Calculated properties

- α-cristobalite SiO2(101) surface with 4.9 OCH3 groups per nm², In atom (in C2H6In; bonded to 2 C, and to O of the surface) of reacted InMe3 (split into C2H6In (on O) and C2H6 (with CH3 from the slab, with no bond to the surface)), adsorbate coverage of 0.61 per nm²: PBEsol ΔSCF on r2SCAN+rVV10 geometries (remark: not checked against measurements; other products may be lower) In 3d5/2 BE shift (ref. In with 3 C neighbors in InMe3 gas) -0.98 eV
- Co(CH2CHCH2)(CO)3* → Co(CH2CHCH)(CO)3* + H* on Co/Si-terminated CoSi(100) with 2.6 preadsorbed CH2CHCH2 per nm², 1.56 nm² of surface per periodic cell: r2SCAN+rVV10//rev-vdW-DF2 (remark: the same calculation in rev-vdW-DF2 missed its lab check on clean surfaces' barriers; any barrier to entering the layer is left out; the slab's lower magnetic state isn't used) TS energy vs. gas-phase reactant -1.20 eV
- amorphous In-Zn-O with In:Zn = 1:2, Zn atom (bonded to 4 O; 3.93 Å from the defect) at interstitial H (charge -1; as H on metal; nearest metals Zn at 1.7 Å, In at 2.0 Å, Zn at 2.7 Å, In at 2.8 Å and Zn at 2.9 Å): HSE06 on r2SCAN geometries (remark: such values missed their lab check; a learned potential made the glass; usually not the lowest form at this charge; includes a lasting rearrangement of the glass) ⁶⁷Zn NQCC (C_Q) 19.8 MHz
- uncovered Ta(110) surface, reaction BH3 → BH2* + H* (dissociative adsorption), cell cross-section 1.23 nm² parallel to the surface: r2SCAN+rVV10 zero-point energy correction to the activation energy from the adsorbed state -0.06 eV, ZPE correction to the transition state energy, referenced to the separated reactants -0.02 eV, zero-point energy correction to the adsorption energy before reaction 0.03 eV, zero-point energy correction to the reaction energy from the separated reactants to the product 0.01 eV
- hydroxylated monoclinic ZrO2(-111), with 4.5 bridging OH per nm², C atom (in C3H9NOZr; bonded to 3 H and N) of the adsorbed product of the step (O)2Zr(NEtMe)2* + H2O → (O)2Zr(NEtMe)(OH)* + HNEtMe (earlier: Zr(NEtMe)4 binds at O-H and loses NEtMe as HNEtMe, then the grafted group loses NEtMe as HNEtMe to another O-H), coverage 0.75 per nm²: r2SCAN+rVV10 (remark: the product may have lower forms) min. C-H bond distance 1.09 Å, longest C-H bond distance 1.10 Å, interatomic distance between bonded C and N atoms 1.45 Å, vertical offset Δz from the highest non-H atom of the pre-adsorption surface 3.8 Å
- Si(001)-2×1 with H termination, neutral Ga atom on Si's site, calculated in a cell of 2.36 square nanometers: HSE06-D3(BJ)//r2SCAN+rVV10 (remark: r2SCAN+rVV10 missed its lab check; a state is metallic, and so sensitive to the k-mesh; its electronic state is in doubt) segregation energy from the ninth atomic layer to the top atomic layer (negative if favourable) 0.13 eV, second-layer segregation energy relative to the ninth layer, negative if favourable 0.10 eV, segregation energy, ninth to third atomic layer between the dimer rows, negative values favorable -0.14 eV, energy to move the atom from the ninth to the third atomic layer below a dimer row, negative if favourable 0.22 eV, energy to move the atom from the ninth to the fourth atomic layer below a dimer row, negative if favourable 0.14 eV, segregation energy from the ninth atomic layer to the sixth atomic layer, negative if favorable -0.02 eV
- AlN, S(N)-O(N) pair, charge +1, spin 1/2, about C1 symmetry, nucleus: O with 4 Al at 1.87 to 2.04 Å, part of the defect, 1.97 Å from the atom with the most spin: HSE06 (remark: this charge is never the stable one) Fermi contact hyperfine coupling a_iso of ¹⁷O -184 MHz, anisotropic ¹⁷O hyperfine coupling constant b (A∥ = a + 2b) -10.7 MHz, quadrupolar coupling constant χ of oxygen-17 1.15 MHz, quadrupole asymmetry parameter 0.73, Voronoi atomic spin population ρ 0.094 electrons, l = 0 projected spin population in the atom's PAW sphere 0.019 electrons
- rutile SnO2 [P42/mnm], Co on Sn's site, net spin 1 μB at charge 0 and 2 μB at charge -1, in a metastable form at charge -1: r2SCAN (remark: a lower electronic state was found) mass-weighted structural difference ΔQ = (Σ mi ΔR_i²)^½ between charge states 0 and -1 1.39 amu^½ Å, maximum displacement of any atom between the q = 0 and q = -1 geometries 0.11 Å
- decomposition of CH3I* into CH3* and I* over the Mo/Si-terminated (110) facet of MoSi2 in its tetragonal phase: rev-vdW-DF2 (remark: not checked against measurements) reaction energy for separately adsorbed reactants and products -0.97 eV
- bare rutile GeO2(110), ordered monolayer of the alcohol C10H5F17O (R-OH → RO* + H*, R = 1H,1H,2H,2H-perfluorodecyl, H* on a surface anion), 3.74 molecules per nm², 2 per cell: rev-vdW-DF2 (remark: sensitive to the slab's thickness; protons moved, so the layer isn't quite the equation's product) tail gauche bond count 2 per cell, average number of bonds between adsorbate and surface, Nb 1 per molecule, mean molecule–substrate oxygen–germanium bond distance 1.98 Å
- Al3Sc [Pm-3m], Sb diffusion by exchange with a vacancy, Al-site species + V_Al pair, chemical-potential range cut off by elemental precipitation or spontaneous vacancies, stability against other compounds not imposed: PBEsol on r2SCAN geometries (remark: the same calculation in r2SCAN missed its lab check; diffusion in real samples may be far faster) activation energy for diffusion including vacancy formation in the aluminum-rich limit 2.25 eV, activation energy for diffusion including vacancy formation in the scandium-rich limit 1.62 eV
- amorphous SiO2 film on amorphous InGaZnO4, Ga atom (bonded to 4 O at 1.81 to 1.95 Å; 3.4 Å from the defect's centre; 3.6 Å into the amorphous InGaZnO4 from the interface) at an O vacancy with 2 N in place of 2 O beside it (charge 0; 1.0 Å into the amorphous InGaZnO4 from the interface) in a stack: HSE06 ΔSCF (remark: atoms' shifts narrowly missed their lab check; one small model of the interface; includes a wider rearrangement of the stack) EB(Ga 2p, with defect) − EB(Ga 2p, same atom without defect) 0.19 eV
- K on Zr's site in amorphous Cu50Zr50, mean over sites: r2SCAN (remark: not checked against measurements; a learned potential made the glass; only 1 site gave a value) ΔE_sub, reference: bulk K, bulk Zr 3.42 eV
- GaN, P(N)-As(N) pair, defect charge 0, C1 point symmetry: HSE06 at r2SCAN's lattice ⟨d(P–Ga)⟩ over 4 Ga neighbors of the defect P 2.201 Å
- LiF(100), ligand transfer F* + SiCl4 → Cl* + SiFCl3, which hands Cl to a top Li atom (originally bonded to 5 F), 1.18 nm² cell: r2SCAN+rVV10 (remark: this method missed its lab check on barriers; a higher saddle may lie on the way; a lower path may exist; the saddle covers only a later part of the step; the saddle covers only part of the step) reverse activation energy from the adsorbed products 1.21 eV
- α-Al2O3, Si(Al)-Si(Al) pair, charge -1, spin 1/2, about C3 symmetry, nucleus: Al with 6 O at 1.89 to 1.97 Å, 2.85 Å from the atom with the most spin: PBEsol on HSE06 geometries (remark: this charge is never the stable one; the isotropic part lacks core polarization) isotropic hyperfine parameter a for ²⁷Al 9.41 MHz, b(²⁷Al) = (A∥ − A_iso)/2 4.08 MHz
- water attack on the SiN_x model cluster Si(NH2)2(OH)-NHSiH3 in the aqueous phase with rupture of the Si–N bond, associative pathway in pure water, 6 extra explicit H2O: ωB97M-V/C-PCM//B3LYP-D4 (remark: this method missed its lab check; the change with temperature is unreliable; ωB97M-V's Si-N barriers are far below those from measured etch rates) log₁₀(k_TST/s⁻¹) per bond (pure H₂O, 80 °C) 2.8, log₁₀(k_TST/s⁻¹) per bond (pure H₂O, 160 °C) 2.7
- clean AlAs(001)-c(4×4)β surface, reaction GaCl3(g) → GaCl2* + Cl* (dissociative adsorption) at the two atoms of one dimer (bare As and bare As), middle dimer of its block, 1.28 nm² cell: rev-vdW-DF2//r2SCAN+rVV10 (remark: not checked against measurements) reactant Ead (negative for exothermic adsorption) -0.85 eV, energy of reaction from isolated reactants to product -0.63 eV
- amorphous In-Ga-Zn-O (In:Ga:Zn = 2:3:1), O atom (of a hydroxyl; neighbours Zn at 2.02 Å (which has 4 O), In at 2.19 Å (6 O), In at 2.25 Å (6 O); H at 1.017 Å; 1.02 Å from the defect) at interstitial H (charge +1; as a hydroxyl; nearest metals Ga at 2.5 Å, In at 2.6 Å, Zn at 2.7 Å, In at 2.8 Å and Ga at 2.8 Å): LAK on r2SCAN geometries (remark: such values missed their lab check; a learned potential made the glass) nuclear quadrupole coupling constant C_Q of ¹⁷O -3.72 MHz, η (EFG) 0.24
- Cl diffusion along the Σ13 (431)[-111] symmetric tilt grain boundary in bcc Mo: PBEsol (remark: the same calculation in r2SCAN missed its lab check) substitutional Cl energy relative to the most stable Cl site there 0.16 eV, energy difference between the substitutional Cl–vacancy pair on Mo sites and the most stable state of Cl there 0.52 eV, relative energy of the Cl interstitial or interstitialcy, referenced to the most stable Cl state there 0.00 eV
- Zn-doped polar orthorhombic ZrO2 (Pca2₁) with Zn on 3.12% of cation sites and charge-compensating vacancies on 1.56% of O sites, (111) epitaxial film, 0% biaxial strain, alloy modeled by one Zr31ZnO63 SQS, polarization reversal of 32 formula units along the lowest path found without constraints: HSE06 on r2SCAN+rVV10 geometries (remark: not checked against measurements) ΔEsw (switching barrier) 24.8 meV per formula unit
- bare Ge(100), with buckled dimers (p(2×2)), reaction Zr(NMe2)4 → Zr(NMe2)3* + NMe2* (dissociative adsorption), 1.28 nm² cell: rev-vdW-DF2//r2SCAN+rVV10 (remark: r2SCAN+rVV10 missed its lab check on barriers; crowded by its periodic images; the saddle may be that of another motion) ΔE‡ (from the adsorbed state) 0.45 eV, transition state energy with respect to the isolated reactants -1.95 eV, activation energy for the back reaction 0.03 eV
- gaseous Al3(C5Me5)3H6, from the crystal with space group Pna21, 4 formula units per primitive cell: rev-vdW-DF2 dipole moment 1.18 D, average Al-C bond distance 2.299 Å
- nonpolar orthorhombic Pbcn Hf0.5Zr0.5O2 co-doped with 6.25% Sc on the cation sublattice and 3.12% Cl on the anion sublattice, fully relaxed, single Hf15Zr15Sc2O62Cl2 SQS: r2SCAN (remark: not checked against measurements) pseudocubic lattice parameter, shortest axis 4.969 Å, bpc (apc ≤ bpc ≤ cpc) 5.252 Å, pseudocubic long-axis length 5.771 Å